Calculated properties

triclinic Pb<sub>7</sub>GaS<sub>4</sub>Te<sub>4</sub> [#1] (intermediate pair) was studied in DFT-r2SCAN (remark: doubtful: it includes the strain energy of another functional's geometry), where its interaction energy of the pair (negative for attraction) equals -0.498 eV.